DFT results

Task: estimate the r2SCAN meta-GGA result for solute chlorine at the asymmetric Σ75 (3 -4 0)/(2 -11 10) interface between two body-centred cubic molybdenum grains misoriented by 52.2° (lowest-energy decoration found, 5.37 solute atoms per nm²) (remark: the solute changed the boundary's structure; a lower structure may exist).
Answer: smallest distance between an chlorine atom and any molybdenum atom 2.38 angstrom, mean QTAIM charge of the Cl solute atoms -0.65 e and average Voronoi volume per Cl solute atom 21.9 Å3